{"formula": "InAs (F-43m) with Ga on 6.25% of the In sites (1.1×10²¹ cm⁻³)", "case": "periodic array of neutral dopants, at the undoped r2SCAN+rVV10 lattice, no spin-orbit coupling", "xc": "TASK on r²SCAN geometries", "remark": "not checked against measurements", "number of free carriers per dopant in the host's bands": 0.00}
{"formula": "TiN(111), with a full layer of O in the places of the next N, and H on one O in three", "case": "Mo atom (in ClMoO2; bonded to 2 O and Cl, and to O of the surface) of the adsorbed product of the step O-H* + MoO2Cl2 → O-MoO2Cl* + HCl, coverage 1.08 per nm²", "xc": "r²SCAN ΔSCF on r²SCAN+rVV10 geometries", "remark": "its lab check passed, but had no case like this; an idealized termination; its calibration, in a metal, may not carry over; the product may have lower forms; less sure for a transition metal in a compound", "core-level Mo 3d5/2 binding energy (from the Fermi level, calibrated to one measured line) [eV]": 230.49}
{"formula": "self-trapped holes (a peroxide at charge +2) in amorphous In-Ga-Zn oxide (In:Ga:Zn = 1:1:2)", "case": "on atoms within a few Å of an O site at the top of the valence band, originally bonded to Zn at 1.93 Å, Zn at 1.97 Å, Zn at 1.98 Å, Zn at 2.04 Å", "xc": "HSE", "remark": "a learned potential made the glass; not checked against measurements, and a related check on crystals missed; one site in one model", "transition level below conduction band (+2/0) [eV]": 1.74, "transition level above valence band (+2/0) [eV]": 0.82}
{"formula": "gaseous N2F2", "case": "name: difluorodiazene", "xc": "ωB97M-V without VV10//ωB97X-D3(BJ)", "dipole moment [D]": 0.07, "mean static electronic polarizability [Å³]": 3.26}
{"formula": "amorphous Si3N4, surface groups: 4.3 NH2/nm² + 4.3 NH/nm²", "case": "tetrakis(dimethylamido)hafnium adsorbed on a full inhibitor layer of CF3COOH (bound by CF3COOH + NH2* → C2O2F3* + NH3; 3.4 per nm²), less one molecule per cell,, A = 1.16 nm² per cell", "xc": "r²SCAN+rVV10", "remark": "one patch of a glass that a learned potential made; the slab has a lower form", "shortest distance from the molecule's H to the surface's H [Å]": 2.02, "height of the precursor's Hf above the undisturbed layer's top heavy atom [Å]": 0.7, "net Bader charge of the adsorbed molecule [e]": 0.05}
{"formula": "gas-phase dissociation LaEtCl2 → LaCl2 + C2H5", "xc": "PBE0-D3(BJ)//ωB97X-D3(BJ)", "remark": "not checked against measurements", "bond dissociation energy at 0 K [eV]": 2.64}
{"formula": "amorphous InGaZnO4 surface with OH at an areal density of 6.9 nm⁻²", "case": "Al atom (bonded to O and 2 C, and to O of the surface) of intact adsorbed AlMe2(OiPr), areal coverage of 0.86 per square nanometer", "xc": "r²SCAN+rVV10", "remark": "one small patch, and a learned potential made the glass; the surface is metastable, as it has a lower form; a bond of the surface opens", "bond length Al-O [Å]": 1.85, "shortest bond length Al-C [Å]": 1.97, "longest bond length Al-C [Å]": 1.99, "bond length Al-O (to the surface) [Å]": 1.78, "height above the adsorbate-free surface's top heavy atom [Å]": 1.2}
{"formula": "diamond cubic Si", "case": "Ta_Si defect, charge 0, spin 1/2, about D2d symmetry, nucleus: Si with 4 Si at 2.35 to 2.36 Å, 5.98 Å from the atom with the most spin, mean of 8 alike", "xc": "PBEsol on HSE06 geometries", "net spin on the atom (in its Voronoi cell) [electrons]": 0.005}